First-principles data

Calculations on the etch step (*O)ZrF3 + HF(g) → *OH + ZrF4(g) (HF breaking the last Zr-O back bond; once the site has reacted with 2 HF; Zr in place of the reacting Si atom; the site also has a dative bond to *OH) on α-cristobalite SiO2(101) surface with 4.9 single silanols/nm² (computational cell spanning 1.63 nm² in the surface plane) with r2SCAN+rVV10 yield a HOMO level of the slab before the etch step (E_vac = 0) of -8.51 eV, a slab conduction band minimum (CBM) including surface states, relative to vacuum, before reaction of -2.16 eV, an E_HOMO of the reacted slab (E_vac = 0, any gas product removed) of -7.86 eV and a vacuum-referenced energy of the slab's lowest unoccupied state after reaction and desorption of any volatile product of -1.39 eV. With HSE06-D3(BJ)//r2SCAN+rVV10, we obtain for the reaction Cl* + H* → HCl(g) (recombinative desorption) at an adatom and the nearest rest atom (Ge-Cl and Sn-H) on otherwise adsorbate-free Ge(111)-2×2 with adatoms (cell cross-section 1.66 nm² parallel to the surface) (remark: r2SCAN+rVV10 missed its lab check on barriers) an energy barrier of 1.18 eV and a reverse barrier height with respect to the products in their adsorbed state of 0.37 eV. Calculations on one impact of a neutral 25 eV Xe atom on Mo(110), with half a layer of O in threefold hollows (2×1) (incident along the normal, on a line that passes 0.97 Å from Mo 0.1 Å below the top and 1.70 Å from Mo at the top, slab at 0 K) with r2SCAN+rVV10 on r2SCAN geometries (remark: not checked against measurements; one trajectory, not a mean) yield a net impact-induced energy change after slab relaxation, counting departed species at rest and taking the unimpacted slab plus free projectile as zero of 0.59 eV. With PBEsol on HSE06 geometries, we obtain for a zinc–nitrogen defect pair (Zn_In–N_O) in bixbyite In2O3 (S = 1/2 center of charge +3 and roughly C1 symmetry, on the In site coordinated by 6 O at 2.19 Å on average) an integrated spin density summed over all In sites of 0.04 electrons, an integrated spin density summed over all N sites of 0.52 electrons, an integrated spin density summed over all O sites of 0.40 electrons and an integrated spin density summed over all Zn sites of 0.04 electrons. Calculations on randomly placed Si atoms on Al sites in NiAl (Pm-3m) (25.0 per 100 lattice sites, or 50% of the Al sites, atoms at rest, averaged over directions) with r2SCAN + Kubo-Greenwood on PBEsol geometries yield a ρ_res of 13.4 uOhm cm and a specific residual resistivity of the defects ρ_0/c of 0.54 μΩ cm per % of sites. Calculations on a copper–strontium defect pair (Cu_i–Sr_Hf) in baddeleyite-type HfO2 (charge 0, spin 1/2, about C1 symmetry, nucleus: Hf with 7 O at 2.04 to 2.24 Å and 1 Cu at 2.55 Å, 2.55 Å from the atom with the most spin) with DD-PBE0 on HSE06 geometries (remark: hardly checked against measurements for such a metal; the isotropic part lacks core polarization) yield an isotropic component of the ¹⁷⁷Hf hyperfine tensor of -5.70 MHz and a dipolar ¹⁷⁷Hf hyperfine coupling constant T (A∥ = a_iso + 2T) of -0.29 MHz. With PBEsol on r2SCAN+rVV10 geometries, we obtain for a shorted capacitor of polar (Pca21) ZrO2 (001) on Ti-ended TiN(111) and under Mo(110) (8 cation planes thick, rock-salt TiN and bcc Mo strained to fit the film, abrupt single-domain model, polarization counted from cubic fluorite, polarized toward the top interface) (remark: the same calculation in HSE06 missed its lab check) a conduction-band offset from the electrode Fermi level (P away from the interface) of 0.73 eV, an electron Schottky barrier height with polarization pointing toward the interface of 1.29 eV, a hole barrier Φ_h at the interface with negative bound polarization charge of 3.13 eV and a p-type SBH (polarization into the interface) of 2.56 eV. With RPBE on r2SCAN+rVV10 geometries, we obtain for a short-circuited VN(111)/Al0.86Sc0.14N(0001)/VN(111) capacitor with a wurtzite film and N-terminated electrodes (t_FE = 8 cation layers, ordered alloy (minority-cation zigzag chains), B1-VN strained to match the FE, single domain, abrupt electrode/FE interfaces) (remark: the same calculation in r2SCAN+rVV10 missed its lab check; an electrode reconstructed; includes any change in the interface's bonding) a switching-induced shift of the electron injection barrier (P away from minus toward the electrode) of -0.14 eV. Calculations on Ca and Sn co-doped wurtzite AlN (25% and 25% of cation sites, respectively) (fully relaxed Al24Ca12Sn12N48 supercell, one special quasi-random structure) with r2SCAN+rVV10 yield an effective coordination number of N of 3.3 and a d_mean(N), bond length of 1.978 Å. With rev-vdW-DF2, we obtain for an ordered monolayer of the alkyne C14H26 (R-C≡CH → RCC* + ½ H2, R = dodecyl) on clean Ni(111) (surface density 3.85 molecules per nm², 1 in each cell) (remark: this kind of calculation missed its lab check; such changes were mostly too negative) a work function change upon coating of -1.41 eV. With DD-PBE0 on HSE06 geometries, we obtain for a manganese-for-gallium substitution (Mn_Ga) in monoclinic Ga2O3 (charge -1, spin 5/2, on the Ga site with 6 O at a mean 2.00 Å, about Cs symmetry, nucleus: Ga with 4 O at 1.80 to 1.87 Å, 3.37 Å from the atom with the most spin, mean of 2 alike) a ⁶⁹Ga quadrupolar coupling constant C_Q of 20.8 MHz and a site spin magnetisation (Voronoi-cell integration) of 0.005 electrons. With r2SCAN+rVV10, we obtain for the reaction Hf-O + NH3 → Hf-NH2 + H-O of one molecule with one Hf-O bond in amorphous-phase HfAl2O5 (product, typical 2.07 Å bond, attacked Hf [7 O], leaving O [1 Al, 2 Hf, 109° and 114° to the bond]) (remark: a learned potential made the glass; other bonds change too; the molecule splits at another bond first; the attacked bond doesn't fully break) a Hf···O separation of the attacked centre and the leaving atom of 2.47 Å, an internuclear distance r between the attacked hafnium and the nitrogen of the attacking molecule of 2.15 Å, a distance between the N of the molecule and the transferred H of 1.63 Å and an O(leaving)–H(transferred) distance of 1.01 Å. Calculations on gaseous InMe2(SMe) (name: (methanethiolato)dimethylindium) with G0W0@ωB97X-D3(BJ)//ωB97X-D3(BJ) yield a vertical ionization energy from occupied level 1 (counted from the HOMO, degenerate levels as one) of 8.7 eV. With RPBE//rev-vdW-DF2, we obtain for the reaction IrCp(CO)2* → Ir(cyclo[CCHCHCHCH])(CO)2* + H* on Ir(111) precovered with 5.6 NH per nm² (1.61 nm² of surface per periodic cell) (remark: the layer has a lower arrangement that the search missed; counts from the reactant's rearranged layer; the top may be too high, as its layer is in a higher form than the reactant's; the search may have missed a lower arrangement of the layer; it binds differently on the clean surface) a transition-state energy relative to that on the clean surface, both referenced to the gas phase of 1.92 eV. With RPBE, we obtain for Co_Ru at the RuAl(110)/α-quartz SiO2(0001) coincidence interface with O-terminated SiO2 (interfacial solute density of one atom per 1.26 nm², 10:6 surface cells in coincidence at 0°, SiO2 side strained by 1.1% and -1%) (remark: the same calculation in r2SCAN missed its lab check; an idealized interface, with no sites tried inside the SiO2; the partner has distorted; the host has moments that may be an artifact; the interface was relaxed in a higher electronic state; the conductor would break within itself first; the fracture surfaces are metastable; the bare oxygen-rich face may have a lower form) a solute-induced change in the work of separation per solute atom in the Rice-Wang model, solute on the RuAl side after fracture (negative = embrittling) of 0.71 eV. With r2SCAN+rVV10, we obtain for a single Co adatom on Al(111) with Pd in a quarter of its top layer (remark: not checked against measurements; the search for paths was incomplete; the adatom is metastable, as it's lower once it enters or rearranges the surface; functionals disagree on its spin; the added element's arrangement is assumed) a surface exchange barrier of 0.236 eV. Calculations on one impact of a neutral 25 eV Ar atom on H-saturated Si(111) (one H per top Si) after 7.8 nm⁻² of exchange, Cl replacing H (perpendicular incidence, path 1.72 Å from Cl lying 2.1 Å above the top and 1.72 Å from Si lying at the top itself, slab temperature 0 K, depths referenced to the highest host atom, positive downward) with r2SCAN molecular dynamics (remark: one trajectory, not a mean) yield a distance from the impinging particle to its closest neighbor after 1.2 fs of simulation time of 3.70 Å, a distance from the impinging particle to its closest neighbor after 7.1 fs of simulation time of 3.14 Å, a distance from the impinging particle to its closest neighbor after 13 fs of simulation time of 2.62 Å, a distance from the impinging particle to its closest neighbor after 19.1 fs of simulation time of 2.21 Å, a distance from the impinging particle to its closest neighbor after 24.3 fs of simulation time of 2.04 Å and a distance from the impinging particle to its closest neighbor after 25.7 fs of simulation time of 2.03 Å. With HSE06, we obtain for Cr on Si's site in Si2N2O (Cmc21) (charge +1, spin 1/2, about C1 symmetry, nucleus: N with 1 Cr at 1.75 Å and 2 Si at 1.77 Å, 1.75 Å from the atom with the most spin) a principal component of A(¹⁴N) with the smallest absolute value of -3.46 MHz, an intermediate-magnitude principal value of the ¹⁴N hyperfine tensor of -8.21 MHz, a largest-magnitude principal value of the ¹⁴N hyperfine tensor of -22.9 MHz and a core-polarization contribution to the ¹⁴N isotropic hyperfine coupling constant of 5.89 MHz. With r2SCAN, we obtain for monoclinic (P21/c) HfO2 with C on 1.56% of the anion sites and compensating vacancies on 1.56% of the O sites (stress-free, Hf32CO62 cell) (remark: not checked against measurements) a computed E_gap (counting any defect levels) of 2.92 eV. Calculations on one impact of a neutral 5 eV Cl atom on bare TiN(100) (incident along the normal, on a line that passes 1.08 Å from N at the top and 1.12 Å from Ti 0.2 Å below the top, slab at 0 K, depths below the host's highest atom, negative above it) with r2SCAN molecular dynamics (remark: one trajectory, not a mean) yield an E_k(slab) after 91.7 fs of 3.24 eV, an E_k(slab) after 107.9 fs of 2.97 eV, an E_k(slab) after 128.3 fs of 2.93 eV, an E_k(slab) after 150.7 fs of 2.50 eV, an E_k(slab) after 173.1 fs of 2.71 eV and an E_k(slab) after 215.2 fs of 2.18 eV. Calculations on a Zn atom (bonded to 4 O; to 5 O without the defect; 3.47 Å from the defect) at an O vacancy holding one H (charge -1; as H on metal; the missing O was bonded to 1 In and 2 Ga; nearest metals Ga at 1.8 Å, In at 2.4 Å, Ga at 2.8 Å, In at 3.4 Å and Ga at 3.5 Å) in amorphous In-Ga-Zn oxide (In:Ga:Zn = 3:2:1) with LAK on r2SCAN geometries (remark: such values missed their lab check; a learned potential made the glass; it may ionize in a larger cell; metals trap two of the electrons, and in HSE06 such forms are almost never as stable as charge +1) yield a ⁶⁷Zn quadrupole coupling C_Q (eQV_zz/h) of -27.0 MHz. With HSE06-D3//r2SCAN+rVV10, we obtain for MeOH adsorbed on chlorinated α-Al2O3(0001), with 5.1 terminal Cl and 5.1 bridging OH per nm² (intact molecule, surface coverage 0.73 nm^-2) (remark: not checked against measurements) an adsorption energy, negative when adsorption is favourable of -0.93 eV. Calculations on an O atom (neighbours Ga at 1.85 Å (which has 4 O), In at 2.17 Å (6 O), Ga at 2.21 Å (5 O), In at 2.28 Å (6 O); 3.78 Å from the defect) at an O vacancy holding one H (charge +1; as H on metal; the missing O was bonded to 3 Ga; nearest metals Ga at 1.9 Å, Ga at 2.3 Å, Ga at 2.7 Å, Ga at 2.9 Å and Ga at 2.9 Å) in a-In-Ga-O (cation ratio In:Ga = 1:2) with HSE06 on r2SCAN geometries (remark: such values missed their lab check; a learned potential made the glass; the sign means little, as η is near 1) yield a C_Q (e²qQ/h) of ¹⁷O of -2.27 MHz and a quadrupolar asymmetry of 0.78. With r2SCAN+rVV10//rev-vdW-DF2, we obtain for the reaction Ni(tmeda)Cl2* + SiI3* → Ni(tmeda)Cl* + SiClI3* on Ni/Si-terminated NiSi(010) (axes b < a < c) (tmeda: tetramethylethylenediamine) (remark: the same calculation in rev-vdW-DF2 missed its lab check; an adsorbate has partly split; the surface itself rearranges; a reactant or product has no intact minimum; further bonds break past the saddle) a transition-state energy relative to the separately adsorbed reactants of 0.26 eV. With HSE06 ΔSCF on r2SCAN+rVV10 geometries, we obtain for a surface O atom (bonded to H and Zn, and to Sn of the adsorbate; donating an H bond to O; 0.6 Å above the adsorbate-free surface's top heavy atom) beside the adsorbed product of the step O-H* + Sn(tBu)(NMe2)3 → O-Sn(tBu)(NMe2)2* + HNMe2 on hydroxylated wurtzite ZnO(0001) (5.6 bridging OH/nm²) (surface coverage 0.92 nm⁻²) (remark: its lab check passed, but had no case like this; the slab has an unscreened polarization field; the slab's own field lowers the top's lines by roughly 0.2 eV against the substrate's; the product may have lower forms) an O 1s binding energy (referenced to the vacuum level of the adsorbate-free surface, calibrated to one measured line) of 534.29 eV and an O 1s core-level shift with respect to the substrate line of 1.17 eV. Calculations on a barium-for-titanium substitution (Ba_Ti) in tetragonal PbTiO3 with r2SCAN with HSE06 band edges (remark: a further charge may be stable) yield a highest stable charge q of 0.00 e and a lowest value of q among the stable charge states of -2 e. With r2SCAN, we obtain for an In atom (bonded to 5 O; to 6 O without the defect; 2.80 Å from the defect) at an O vacancy holding two H (charge 0; as two H on metals; the missing O was bonded to 3 In and 1 Zn; nearest metals In at 2.2 Å, Zn at 2.2 Å, In at 2.3 Å, In at 2.5 Å and Ga at 3.2 Å) in amorphous In-Ga-Zn oxide (In:Ga:Zn = 4:1:1) (remark: not checked against measurements; a learned potential made the glass; with the core hole its sign may differ) an In 1s XPS binding energy shift (initial-state approximation) referenced to the mean of all In sites in the defect-free film of 0.28 eV and an initial-state indium 1s core-electron binding energy minus that of the same atom without the defect of 0.07 eV. With HSE06 ΔSCF, we obtain for an O atom (bonded to 1 O at 1.44 Å and 2 Hf at 2.05 to 2.65 Å; 3.1 Å from the defect's centre; 0.3 Å into the monoclinic HfO2 from the interface) at Y on Hf's site (charge +1; 1.0 Å into the monoclinic HfO2 from the interface) in a stack of monoclinic HfO2(001) on amorphous SiO2 (remark: atoms' shifts narrowly missed their lab check; one small model of the interface) an O 1s core-level shift (CLS) referenced to the mean binding energy within the m-HfO2 in the absence of the defect of 2.77 eV. Calculations on a Cl atom (bonded to Ti of the surface) of reacted SiHCl3 (split into Cl2HSi (on O and Ti) and Cl (on Ti)) on clean (101) face of TiO2 in the anatase structure (surface coverage 0.86 nm⁻²) with HSE06 ΔSCF on r2SCAN+rVV10 geometries (remark: its lab check passed, but had no case like this; other products may be lower) yield a Cl 2p3/2 binding energy (referenced to the vacuum level of the adsorbate-free surface, calibrated to one measured line) of 203.28 eV. Calculations on an oxygen–silicon defect pair (O_i–Si_La) in hexagonal La2O3 (P-3m1) (Q = +2, S = 1/2, point group ~Cs) with r2SCAN on HSE06 geometries yield an integrated spin density summed over all La sites of 0.01 electrons, an integrated spin density summed over all O sites of 0.99 electrons and an integrated spin density summed over all Si sites of 0.00 electrons. Calculations on 2H-MoSe2 (P63/mmc) with F on 2.08% of the Se sites (6.7×10²⁰ cm⁻³) (bulk layered crystal, periodic array of neutral dopants, at the undoped r2SCAN+rVV10 lattice, site symmetry m, no spin-orbit coupling) with TASK on r2SCAN+rVV10 geometries (remark: not checked against measurements; another form is close in energy, and other methods may prefer it) yield a dopant-induced energy shift of the lowest level arising from conduction-band-edge splitting in the majority-spin channel of -0.074 eV, a majority-spin spectral weight of the lowest CBM sublevel of 14 %, a dopant-induced energy shift of the second-lowest level arising from conduction-band-edge splitting in the majority-spin channel of 0.012 eV and a percentage spectral weight of the second-lowest split CBM level, majority-spin channel of 70 %. With r2SCAN, we obtain for an O atom (bonded to 2 Ga and 1 Zn; 2.88 Å from the defect) at an O vacancy holding one H (charge +1; as H on metal; the missing O was bonded to 2 Ga and 1 Zn; nearest metals Zn at 1.9 Å, Ga at 2.0 Å, Ga at 3.1 Å, Zn at 3.3 Å and Zn at 3.5 Å) in a-Ga-Zn-O (cation ratio Ga:Zn = 1:1) (remark: not checked against measurements; a learned potential made the glass; without the cell's charged background, about 0.2 eV higher per unit of positive charge; with the core hole its sign may differ) an O 1s XPS binding energy shift (initial-state approximation) referenced to the mean of all O sites in the defect-free film of 0.20 eV and an initial-state oxygen 1s core-electron binding energy minus that of the same atom without the defect of -0.01 eV.